r2SCAN meta-GGA predicts that an O atom (bonded to 4 Zn; 3.62 Å from the defect) at an O vacancy (charge +2; the missing O was bonded to 1 In and 2 Ga; nearest metals In at 2.5 Å, Ga at 2.6 Å, Ga at 2.8 Å, Zn at 3.3 Å and Zn at 3.3 Å) in amorphous InGaZnO4 of low density (4.75 g/cm³) (remark: such values missed their lab check; a learned potential made the glass) has a C_Q(¹⁷O) of 2.82 MHz and an asymmetry parameter η of the electric field gradient tensor of 0.42.